First-principles data

| formula | space group | system | method | remark | result |
|---|---|---|---|---|---|
| substitutional Sc at a top-layer Ni site of the Ni-terminated δ-Ni2Si(100) surface | - | axis convention b < a < c | rev-vdW-DF2 | this method missed its lab check on pure metals | E_seg (vs. equivalent site 4.4 Å deep, negative when this site is preferred) -1.10 eV |
| Hf | P63/mmc | Re on Hf's site at the I2 stacking fault on (0001) | PBEsol on r²SCAN geometries | not checked against measurements; a lower structure may be missing | E_seg at the site nearest the fault plane, negative for binding -0.017 eV; E_seg at the most stable site near the fault, negative for binding -0.189 eV |
| S in place of one Si atom 2.6 Å below the Si/Ti-terminated Ti5Si3(0001) surface | - | - | BEEF-vdW on rescaled rev-vdW-DF2 geometries | the same calculation in rev-vdW-DF2 missed its lab check on pure metals; reference state: not fully relaxed | E_seg (vs. equivalent site 5.1 Å deep, negative when this site is preferred) -0.02 eV |
| SiC | #216 | interstitial copper at an intrinsic stacking fault on the (111) plane, net charge +1 e | PBEsol on rescaled r²SCAN geometries (VASP) | not checked against measurements; uncertain by about 0.01 eV from the potential step across the fault | minimum segregation energy over sites in the planar fault, for the side of the polar fault on which the defect has the lower energy, negative if bound to the fault 0.366 eV; minimum segregation energy over sites near the planar fault, for the side of the polar fault on which the defect has the lower energy, negative if bound to the fault 0.021 eV |
| Nb substituting for one Co atom at a depth of 0.1 Å in Co/Si-terminated CoSi(100) | - | - | RPBE on rescaled rev-vdW-DF2 geometries | the same calculation in rev-vdW-DF2 missed its lab check on pure metals | E_seg (vs. equivalent site 4.3 Å deep, negative when this site is preferred) -1.37 eV |
| Rh | #225 | scandium on the rhodium sublattice at the γus configuration for (111) slip by 1/6[11-2] | PBEsol on r²SCAN geometries | not checked against measurements | segregation energy to the near-fault site favored by r2SCAN, though not by this method, with negative values indicating binding -0.111 eV |
| Os | #194 | Ca_Os at the (0001) I2 stacking fault | RPBE on r²SCAN geometries | not checked against measurements; the reference site may not be converged | E_seg at the site nearest the fault plane, negative for binding -1.129 eV |
| substitutional P at the Si site 2.1 Å below the Sc-terminated ScSi(010) surface | - | in the c < a < b setting | RPBE on rescaled rev-vdW-DF2 geometries | the same calculation in rev-vdW-DF2 missed its lab check on pure metals; run without spin, though it may be magnetic; reference state: run without spin, though it may be magnetic | E_seg (vs. equivalent site 5.4 Å deep, negative when this site is preferred) 0.01 eV |
| HfN | #225 | substitutional Fe on the Hf site at the coherent (111) twin boundary with the mirror plane on the cation layer | PBEsol on r²SCAN geometries | not checked against measurements; the reference site may not be converged | E_seg at the site nearest the fault plane, negative for binding 0.508 eV; E_seg at the most stable site near the fault, negative for binding 0.070 eV |